Computed values

compound & system & functional & remark & ⁷¹Ga QCC (C_Q) [MHz] \\
\hline
amorphous Ga-Zn-O with Ga:Zn = 5:1 & Ga atom (bonded to 4 O; 3.96 Å from the defect) at interstitial H (charge -1; as H on metal; nearest metals Ga at 1.5 Å, Zn at 2.0 Å, Ga at 3.0 Å, Ga at 3.3 Å and Ga at 3.3 Å) & LAK on r²SCAN geometries & such values missed their lab check; a learned potential made the glass; usually not the lowest form at this charge; includes a lasting rearrangement of the glass & 16.3 \\
amorphous Ga-Zn-O with Ga:Zn = 2:1 & Ga atom (bonded to 4 O; 3.74 Å from the defect) at an O vacancy with one H 2.6 Å away (charge -1; as H on metal; the missing O was bonded to 3 Ga; the metals nearest to the vacant site are Ga at 1.4 Å, Ga at 1.6 Å, Ga at 2.2 Å, Ga at 3.4 Å and Zn at 3.4 Å) & HSE06 on r²SCAN geometries & such values missed their lab check; a learned potential made the glass; metals trap two of the electrons & 10.2 \\